Calculated properties

compound, case, method, remark, result
amorphous-phase ZnSnO₃, "reaction Sn-O + H2 → Sn-H + H-O of one molecule with one Sn-O bond, at one 1.96 Å bond picked for a low product, with the attacked Sn bonded to 5 O, and the leaving O to 1 Sn and 2 Zn at angles of 110° and 112° to the bond, at the transition state", r²SCAN+rVV10, a learned potential made the glass; other bonds change too; reducing the cations instead may be far more favourable; the attacked bond doesn't fully break, Bader charge of the attacked Sn 2.48 e; Bader charge of the leaving O -1.27 e; Bader charge of the molecule's attacking H -0.06 e; Bader charge of the transferred H 0.06 e
amorphous-phase SnO₂, "reaction Sn-O + NH3 → Sn-NH2 + H-O of one molecule with one Sn-O bond, for one 2.07 Å Sn–O linkage taken as typical, its attacked Sn having 5 bonds to O and its outgoing O bridging 3 Sn at 113° and 128° to the linkage, computed at the transition state", r²SCAN+rVV10, a learned potential made the glass; other bonds change too; the attacked bond doesn't fully break, Bader charge of the attacked Sn 2.58 e; Bader charge of the leaving O -1.33 e; Bader charge of the molecule's N -1.35 e; Bader charge of the transferred H 0.65 e